Calculations on Hf0.5Zr0.5O2:Mg (Pca2₁, 6.25% cation-site substitution, 3.12% of O sites vacant for charge balance) (epitaxially strained to the (001) plane of the polar phase at -2% biaxial strain, in its own lowest-energy orientation, single Hf15Zr15Mg2O62 SQS) with r²SCAN (remark: not checked against measurements) yield a shortest pseudocubic lattice parameter of 4.955 Å, an intermediate axis length of the pseudocubic unit cell of 5.132 Å and a longest pseudocubic lattice constant of 5.268 Å.